With PBE barriers and bonds in kinetic Monte Carlo, we obtain for Au on the Pd(100) seed (+2% strain, 0.1 ML/s deposition at 350 K) a log10 of the island density in cm⁻² of 12.68 and a relative exposed seed area (1 ML deposited) of 2.62 %.